First-principles data

clean (111) surface of platinum, one impact of a neutral 4 eV Xe atom, 45° off normal, 0 K slab, initial line of flight 0.92 and 1.05 Å from two outermost-layer Pt atoms | r²SCAN molecular dynamics (remark: not checked against measurements; one trajectory, not a mean) | number of substrate bonds left broken: 0.00
fluorinated monoclinic HfO2(-111), with 18.3 F per nm², one impact of a neutral 35 eV Ar atom, incident along the normal, aimed at a point 0.1 Å from the highest Hf atom, on a line that passes 0.54 Å from F 1.8 Å above the top and 0.10 Å from Hf at the top, slab at 0 K | r²SCAN molecular dynamics (remark: not checked against measurements; one trajectory, not a mean) | number of the slab's bonds left broken (between the atoms that remain, after relaxing): 5 | number of new bonds in the slab (between the atoms that remain, after relaxing): 6
clean (100) surface of tungsten, one impact of a neutral 8 eV He atom, incident along the normal, on a line that passes 1.46 Å from W at the top and 1.59 Å from W at the top, slab at 0 K | r²SCAN molecular dynamics (remark: not checked against measurements; one trajectory, not a mean) | number of substrate bonds left broken: 0.00
surface obtained by adding 13.5 F atoms per nm² to pristine Si(100) with tilted dimers in p(2×2) order, one impact of a neutral 50 eV Ar atom, incident at 75° from the normal, on a line that passes 1.42 Å from F 0.9 Å above the top and 1.69 Å from F 0.3 Å above the top, slab at 0 K | r²SCAN molecular dynamics (remark: not checked against measurements; one trajectory, not a mean) | number of substrate bonds left broken: 0.00